First-principles data

DFT (r2SCAN) predicts that the (30-31) surface of Cu3Ga [P63/mmc] has a specific surface energy of 1.39 J/m2.

DFT (r2SCAN) gives the (114) surface of TiIrPt6BeSi [I4mm] a specific surface energy of 2.10 J/m2.

DFT (r2SCAN) predicts that the (10-10) surface of trigonal BaMgO2 [P3_121] has a specific surface energy of 1.05 J/m2.

DFT (r2SCAN) predicts that the (013) surface of HfVMo [Imma] has a specific surface energy of 2.63 J/m2.

r2SCAN+rVV10 gives the (10-10) surface of rhombohedral TlNbI6 [R3] a specific surface energy of 0.19 J/m2.

DFT (r2SCAN) gives the (011) surface of orthorhombic AgSn3 [Pmmm] a specific surface energy of 0.43 J/m2.

r2SCAN+rVV10 predicts that the (211) surface of tetragonal Rb4O [I4/mmm] has a specific surface energy of 0.15 J/m2.

DFT (r2SCAN) predicts that the (001) surface of tetragonal Ir5Sn6Bi [I4mm] has a specific surface energy of 1.07 J/m2.

r2SCAN+rVV10 gives the (010) surface of orthorhombic ZrI3 [Pmmn] a specific surface energy of 0.12 J/m2.

DFT-PBEsol gives the (100) surface of tetragonal Ti2Pt2AlSb [I-42d] a specific surface energy of 1.97 J/m2.

r2SCAN+rVV10 gives the (11-1) surface of Cs3BiTe3 [C2/c] (remark: perhaps lowered by a distortion) a specific surface energy of 0.23 J/m2.

DFT (r2SCAN) gives the (012) surface of orthorhombic Tc3GaAl2Si3 [Pmmn] a specific surface energy of 2.18 J/m2.

DFT (r2SCAN) predicts that the (10-11) surface of LiSrAsO4 [P63] (another cut) has a specific surface energy of 0.73 J/m2.

DFT (r2SCAN) gives the (11-26) surface of TlPbZrTaO6 [R3m] a specific surface energy of 0.88 J/m2.

r2SCAN+rVV10 predicts that the (21-2) surface of Hg2GaCl5 [P2/c] has a specific surface energy of 0.22 J/m2.

DFT (r2SCAN) gives the (21-30) surface of NiAs-type BeS (remark: perhaps lowered by a distortion) a specific surface energy of 0.09 J/m2.